Simulation summary

Within optB88-vdW//rev-vdW-DF2, the reaction Ir(CF3C(O)CC(CF3)O)* → Ir* + CF3C(O)CC(CF3)O* on Ir(211) (remark: this method puts whole depositions too far uphill) is found to have a reaction energy (each species adsorbed separately) of -0.06 eV.

a Si dangling bond (backed by one Ge, one O and one Si) near the interface of HfO2/SiO2 on Si0.75Ge0.25(001) strained to Si (0.6 Å into the Si0.75Ge0.25 from interface 1, the upper (001) face of Si0.75Ge0.25 against SiO2, total charge 0, reaction: among the atoms of Si-Cl + H2O, a step that breaks Si-Cl and O-H and forms Si-O, Hf-Cl and O-H) was studied in HSE06 hybrid DFT (remark: one path at one site in one model; a more direct path may be much lower; not checked against measurements), where its forward barrier equals 1.91 eV and its reverse barrier equals 4.00 eV.

Within PBEsol + Boltzmann transport with a constant mean free path, Li5In4 [P-3m1] (r2SCAN-relaxed structure) (remark: not checked against measurements) is found to have a transverse orbital magnetoresistance Δρ/ρ (averaged over three axes, with field times mean free path at 100 T nm) of 2.0 %, a transverse orbital magnetoresistance Δρ/ρ (averaged over three axes, with field times mean free path at 1000 T nm) of 37 %, a longitudinal orbital magnetoresistance Δρ/ρ (averaged over three axes, with field times mean free path at 100 T nm) of 0.93 % and a longitudinal orbital magnetoresistance Δρ/ρ (averaged over three axes, with field times mean free path at 1000 T nm) of 28 %.

Within r2SCAN+rVV10, the etch step *WO2 + *F → WO2F(g) (the W is an adatom, and takes F from the terrace) on W(110) with 3.5 F per nm² on its terrace (1.13 nm² cell) is found to have a W-F distance at the transition state (a bond that the reaction forms) of 2.93 Å, a W-F distance at the transition state (a bond that the reaction breaks) of 2.90 Å and a lower bound on the transition state's imaginary frequency of 149 cm-1.

Within HSE06 hybrid DFT, near-interfacial V_O defect with one H atom added, a-SiO2 on a-InGaZnO4, model #2 (within non-crystalline InGaZnO4, 6.6 Å from interface no. 1) (remark: one site in one model; the passivant doesn't stay bonded at the defect; includes a wider rearrangement of the stack; its depth differs with its charge; not checked against measurements) is found to have a binding energy (positive if bound) relative to a free H atom (Fermi level at the CBM of amorphous InGaZnO4) of 3.74 eV.

Within HSE06 hybrid DFT, Lu,Nb-codoped polar orthorhombic HfO2 (Pca2₁) with 3.12% Lu and 3.12% Nb on the cation sites (cell and ions relaxed to zero stress, single Hf30LuNbO64 SQS cell) is found to have a mean static permittivity (at fixed strain) of 21.4, a static permittivity along the long axis a (at fixed strain) of 18.8, a static permittivity along b (at fixed strain) of 23.2 and a static permittivity along the polar axis c (at fixed strain) of 22.0.

monoclinic P21/c HfO2 with 3.12% cation-site Mg doping and 1.56% of O sites vacant for charge compensation (coherent with the (001) plane of the polar phase at +1% biaxial strain, in its own most stable orientation, one SQS supercell (Hf31MgO63)) was studied in r2SCAN+rVV10, where its mean Born effective charge of Mg equals 2.27 e, its mean Born effective charge of Hf equals 5.09 e and its mean Born effective charge of O equals -2.54 e.

the isolated neutral As–Pt diatomic system (lowest electronic state found, head-on collision, vs. center-of-mass energy) was studied in scalar-relativistic CCSD(T) (remark: not checked against measurements; lacks spin-orbit coupling, which matters here), where its distance of closest approach (at 1 eV) equals 1.747 Å, its distance of closest approach (at 3 eV) equals 1.690 Å, its distance of closest approach (at 10 eV) equals 1.564 Å, its distance of closest approach (at 30 eV) equals 1.387 Å and its distance of closest approach (at 100 eV) equals 1.151 Å.

Within HSE06 on r2SCAN geometries, a Ga atom (bonded to 4 O; 3.02 Å from the defect) at interstitial H (charge -1; as H on metal; nearest metals In at 1.9 Å, In at 2.0 Å, Ga at 3.0 Å, In at 3.1 Å and In at 3.4 Å) in amorphous In-Ga oxide (In:Ga = 3:1) (remark: such values missed their lab check; a learned potential made the glass; usually not the lowest form at this charge; includes a lasting rearrangement of the glass) is found to have a quadrupole coupling C_Q of ⁷¹Ga of -15.3 MHz.

the gas-phase dissociative ionization e⁻ + RhO(OH) → Rh(OH)⁺ + O + 2 e⁻ was studied in PBE0-D3(BJ)//ωB97X-D3(BJ) (remark: not checked against measurements; a ground state's spin is unsure), where its thermochemical threshold energy at 0 K equals 12.36 eV.

The reaction SiCl4(g) → SiCl3* + Cl* (dissociative adsorption) at two bonded surface atoms (bare Ge and bare Ge) on Ge(110) with H termination away from the reaction site (in-plane supercell area 1.36 nm²) was studied in transition-state theory on RPBE//r2SCAN+rVV10 (remark: r2SCAN+rVV10 missed its lab check on barriers), where its log10 of the rate of crossing the barrier in s⁻¹ (from the gas at 1 Torr, per free site, 300 °C) equals -9.4, its log10 of the rate of crossing the barrier in s⁻¹ (from the gas at 1 Torr, per free site, 400 °C) equals -7.8 and its log10 of the rate of crossing the barrier in s⁻¹ (from the gas at 1 Torr, per free site, 500 °C) equals -6.6.

Within ωB97M-V//ωB97X-D3(BJ), the gas-phase dissociation HSCH2CH2SH⁺ → CH2SH⁺ + CH2SH (parent molecule: 1,2-ethanedithiol) (remark: not checked against measurements) is found to have a dissociation energy at 0 K of 2.24 eV.